At the r2SCAN+rVV10 level, Rb2Li2CaBr6 in C2/m, monoclinic shows a volume of 33.3 Å³ per atom. At the DFT (r2SCAN) level, CaCu3Ir4O12 in Im-3, cubic shows a bulk modulus of 242 GPa. At the r2SCAN+rVV10 level, Tl2PbCl8 in C2/m, monoclinic shows a field gradient Vzz (Tl) of -31.8 ×10²¹ V/m², a field gradient's asymmetry (Tl) of 0.27, a field gradient Vzz (Pb) of 15.3 ×10²¹ V/m² and a field gradient's asymmetry (Pb) of 0.62. According to DFT (r2SCAN), Fe6CoGe in R-3m, rhombohedral has a mean Bader basin volume (Fe) of 11.3 Å³, a mean Bader basin volume (Co) of 12.0 Å³ and a mean Bader basin volume (Ge) of 14.6 Å³.